DFT results

compound & space group & system & theory & remark & result \\
\hline
monoclinic HfO$_{16}$Po$_{7}$ & C2/c & - & r2SCAN & - & average volume per atom 14.6 Å³ per atom \\
triclinic Cs$_{3}$KO$_{4}$Sn & P$\bar{1}$ & - & HSE06 & - & calculated smallest valence-to-conduction band separation at the same k-point 3.75 eV; calculated energy gap including spin-orbit interaction 3.74 eV \\
cubic Cs$_{2}$F$_{6}$NaSb & Fm$\bar{3}$m & - & r2SCAN & - & magnetization M 0.00 Bohr magnetons per atom \\
tetragonal ordered Mg$_{0.2}$Cd$_{0.8}$Se & I$\bar{4}$ & - & r2SCAN's bands fitted to HSE06's (with spin-orbit coupling) & - & bandgap of the input band structure (HSE06 with SOC) 1.81 eV \\
trigonal ordered In$_{0.75}$Ga$_{0.25}$Se & P3m1 & - & HSE06 & - & calculated E$_{gap}$ 1.26 eV \\
Ba2Pd2Au & Cmce & spin-orbit: if heavy & Eliashberg theory (on r2SCAN's linear response, with PBEsol's spin-orbit correction) & - & ξ$_{0}$ (clean limit, r2SCAN + any SOC correction) 238 nm; product λ⟨ω²⟩ of EPC constant and mean square phonon frequency 39 meV² \\
cubic Ag$_{4}$Mn$_{3}$O$_{8}$ & P4$_{1}$32 & - & r2SCAN & - & maximum local magnetic moment 2.59 Bohr magnetons; magnetization 0.57 T; energy by which FM order is favored over the best competing order 4 meV per magnetic atom \\
cubic Ga$_{3}$La$_{3}$O$_{12}$Sc$_{2}$ & Ia$\bar{3}$d & - & r2SCANh & without LO-TO splitting & highest-frequency Γ mode without LO–TO splitting 714 cm-1 \\
orthorhombic Au$_{2}$InTe$_{4}$Tl & I222 & temperature: 300 & Boltzmann equation in r2SCAN+rVV10 & - & mean relative phonon linewidth at 300 K (BTE, r2SCAN) 13.40 % \\
LuCu & Pnma & - & r2SCAN+rVV10 & - & G 31 GPa; E 84 GPa \\
tetragonal GeMn$_{2}$ & P4/nmm & - & r2SCAN & - & crystal density 6.86 g/cm³; energy above the lowest-energy combination of other phases -4 meV per atom; E$_{coh}$ per atom 3.63 eV/atom; D(E$_{F}$) 0.43 per eV per atom \\
hexagonal Ag$_{4}$BaCd & P6/mmm & - & PBEsol & - & magnetization M 0.00 Bohr magnetons per atom \\
monoclinic PdS$_{2}$ & P2$_{1}$/c & temperature: 600, bands: hse06, carriers: electrons, doping: 19 & AMSET without the carriers' screening of phonons (r2SCAN's bands fitted to HSE06's, with spin-orbit coupling) & - & inverse electron lifetime due to polar phonons in the impurity-free crystal at 600 K 19.4 per ps; Seebeck coefficient calculated with AMSET at 600 K and an electron concentration of 10¹⁹ cm⁻³ -479 μV/K \\
tetragonal Ag$_{4}$Li$_{5}$Sb$_{3}$ & I$\bar{4}$m2 & - & r2SCAN & - & calculated E$_{gap}$ 0.00 eV \\
cubic Ni$_{7}$Zn & Fm$\bar{3}$m & - & r2SCAN & - & magnetization M 0.54 Bohr magnetons per atom \\
monoclinic N$_{6}$ZnZr$_{4}$ (1 3 1) & C2/m & - & PBEsol & - & ionisation energy 4.25 eV \\